Simulation summary

We ran HSE06 on a dangling bond on a Ge atom back-bonded to three O atoms near the interface between nitrided GeO2 and Ge(001) (5.1 Å into the amorphous GeO2 from interface 1, total charge 0, reaction: Ge• + H2O → Ge-OH + H) (remark: one path at one site in one model; the released atom ends up bonded, not free; an end point may not be fully relaxed; more than one step, with one saddle converged; not checked against measurements) and found that its apparent reaction barrier measured from the isolated neutral dangling bond and gaseous H2O is 1.56 eV.

We ran RPBE on a Si dangling bond (backed by three Si, a centre of the Pb family) near the interface of SiO2 on Si0.75Ge0.25(110) with the in-plane lattice parameter of the Si0.75Ge0.25 fixed to that of Si (0.7 Å into the Si0.75Ge0.25 from interface 2, total charge 0, reaction: Si• + H2O → Si-OH + H) (remark: one path at one site in one model; the bonds that change differ from those named; the released atom ends up bonded, not free; not checked against measurements) and found that its apparent reaction barrier measured from the isolated neutral dangling bond and gaseous H2O is 1.67 eV.